Calculations on gaseous BBr3(PMe3) (name: tribromo(trimethylphosphine)boron) with ωB97M-V//ωB97X-D3(BJ) yield a contribution of boron 2p atomic orbitals to the molecular orbital holding the excess electron in the dissociated anion of 50 %, a contribution of bromine 4p atomic orbitals to the molecular orbital holding the excess electron in the dissociated anion of 22 %, a contribution of boron 2s atomic orbitals to the molecular orbital holding the excess electron in the dissociated anion of 6 %, a contribution of carbon 2p atomic orbitals to the molecular orbital holding the excess electron in the dissociated anion of 5 %, a contribution from outside the free atoms' occupied shells to the added electron's orbital in the fragmented anion of 13 % and an rms radius of the added electron's orbital after fragmentation of the anion of 1.9 Å.

With ωB97M-V//ωB97X-D3(BJ), we obtain for gaseous BCl(NH3) (name: amminechloroboron) (remark: the ion is at best metastable) a contribution of boron 2p atomic orbitals to the molecular orbital holding the excess electron in the dissociated anion of 93 % and an rms radius of the added electron's orbital after fragmentation of the anion of 1.7 Å.